Calculated properties

## ClNdTe [P4/nmm]
r2SCAN results
net magnetic moment μ: 1.00 μB per atom

## (001)-oriented FeLiO$_6$Sn$_2$ surface [C2/c], 11.0 Å film
LDA+U results
remark: not the ground state
net magnetic moment μ: 0.50 μB per atom

## MnCoFe2Pt4Pd2Ni2 [Pm]
PBEsol results
net magnetic moment μ: 1.16 μB per atom

## (110)-oriented Co$_3$Ru$_2$ surface [Immm], 8.4 Å film
PBEsol results
net magnetic moment μ: 0.98 μB per atom

## NaCl-type DyS
HSE06 results
remark: not the ground state
net magnetic moment μ: 2.11 μB per atom

## (010)-oriented Ag$_2$BaS$_4$V surface [I222], 10.5 Å film
r2SCAN results
net magnetic moment μ: 0.12 μB per atom

## Fe$_3$Mn [P4/mmm]
r2SCAN results
net magnetic moment μ: 1.88 μB per atom

## CoIr$_2$Pt$_3$ [Cmmm]
r2SCAN+rVV10 results
net magnetic moment μ: 0.43 μB per atom

## TbB12 [Fm-3m]
HSE06 results
remark: doubtful: the run may have ended in a false, metastable or unconverged electronic or spin state
net magnetic moment μ: 0.48 μB per atom

## CrCu$_4$FeS$_8$Sn$_2$ [I$\bar{4}$m2]
HSE06 results
net magnetic moment μ: 0.50 μB per atom

## (11$\bar{2}$0)-oriented CoIr$_2$Ru$_2$ surface [R3m], 9.3 Å film
r2SCAN results
net magnetic moment μ: 0.57 μB per atom

## (010)-oriented BCo$_2$Fe surface [Pnma], 16.3 Å film
r2SCAN results
net magnetic moment μ: 1.42 μB per atom